Computed values

monoclinic Li3LuBr6 (space group No. 5), neutral bromine monovacancy (V_Br) (site 2 of 3), 30-atom cell, from the pure elements by vdW-DF-cx (remark: doubtful: it includes the strain energy of another functional's geometry) → energy of formation 4.61 eV
Sc3Pt2, film, in (10-10) orientation,, about 12 Å thick, with Ni for the outermost Pt by GGA-PBEsol → electron work function 3.63 eV